## AlIn₃S₂Se₄ [Cm, monoclinic]
HSE06 hybrid DFT results
formation energy: -0.7 eV per atom

## Al₃BN₂P₂ [P4̄m2, tetragonal]
HSE06 hybrid DFT results
remark: doubtful: it includes the strain energy of another functional's geometry
formation energy: -0.8 eV per atom

## CSiSn₆ [P3m1, trigonal]
GGA-PBEsol results
formation energy: 0.5 eV per atom

## Cd₄SSe₂Te [P3m1, trigonal]
DFT-LDA results
formation energy: -0.5 eV per atom

## Lu₅O₄Y₃ [C2, monoclinic]
HSE06 hybrid DFT results
formation energy: -1.9 eV per atom

## InRh₂Zn [P4/mmm, tetragonal]
PET-OMat-S (machine-learned potential) results
formation energy: -0.4 eV per atom

## Hf₃MgN [Pm3̄m, cubic]
vdW-DF results
formation energy: -0.7 eV per atom

## N₄Ta₂TiZr [Cmmm, orthorhombic]
GGA-PBEsol results
formation energy: -1.5 eV per atom